Calculated properties

When MgCuAs in P4/nmm is calculated with DFT-PBE, the unit cell dimension a is 4.010 Å, the c is 6.312 Å, the D_calc is 5.327 g cm⁻³, the average nearest-neighbor distance ⟨d_NN⟩ is 2.610 Å and the minimum interatomic distance is 2.571 Å. In experiments on it, a = 3.95, c = 6.22 Å (Cu2Sb type).

We ran DFT-PBE on a Sb(Te)^{0} center (next to 3 Sb) in BiSb3Se3Te3 in P1 (periodic cell with 30 atoms) and found that its mean outward relaxation of the nearest neighbours around the defect is -0.117 Å and its greatest distance moved by any host atom is 0.186 Å.

We ran PBE+D3(BJ) on As substituting for Te (next to 3 Bi and 3 S) in BiSbSTe2 in R3m (under +1% of biaxial strain in the (0001) plane, 1 in 14) and found that its unit cell dimension a is 4.239 Å.

We ran DFT (LDA) on the (0 1 0) GaAl2P3 surface in Imm2 (slab thickness = 11.7 Å) and found that its conduction band minimum below the vacuum level is 4.55 eV.

We ran DFT-PBE on a neutral P-on-Ga antisite in Ga2PSb in P-4m2 (32-atom cell) and found that its calculated highest occupied to lowest unoccupied eigenvalue gap is 0.000 eV.

We ran DFT-PBE on the (111) surface of vacancy-ordered double perovskite Cs2PbCl6 in Fm-3m (18.8 Å film) and found that its specific surface energy is 0.05 J/m2.

We ran PET-OMAD-S+D3(BJ) (machine-learned potential) on the (11-20) surface of ferroelectric LiNbO3 in R3c (10.4 Å film) and found that its specific surface energy is 1.53 J/m2.

We ran DFT-PBEsol on the (110) surface of Hf6Al2CN in C2/m (12.7 Å film) and found that its D(E) averaged from about 0.2 eV below to about 0.2 eV above E_F is 0.762 states/eV per atom.

When Pt2Pd2GeSi in Pmmm is calculated with DFT-r2SCAN, the unit cell dimension a is 3.933 Å, the b-axis length is 3.986 Å and the c is 6.122 Å.

We ran DFT-PBE on the (0 0 1) CaZnF4 surface in I4_1/a (slab thickness = 11.2 Å) and found that its conduction band minimum below the vacuum level is 3.38 eV.

We ran PET-MAD-S 1.6 (machine-learned potential) on a Va(Zr)^{0} center in ZrTiSi2 in Pmc2_1 (32-site supercell, all Δμ = 0 relative to the elemental phases) and found that its formation enthalpy is 3.58 eV.

We ran DFT (LDA) on the (0 1 0) InGa4As3Sb2 surface in Cm (slab thickness = 6.3 Å) and found that its conduction band minimum below the vacuum level is 4.80 eV.